{"compound": "low-density a-InGaZnO4 (ρ = 4.75 g/cm³)", "system": "O atom (bonded to 2 In, 1 Ga and 1 Zn at 1.92 to 2.25 Å), defect-free, quenched sample 4", "method": "r²SCAN with semicore states", "remark": "such values missed their lab check; a learned potential made the glass", "¹⁷O quadrupole coupling C_Q (eQV_zz/h) [MHz]": 2.48}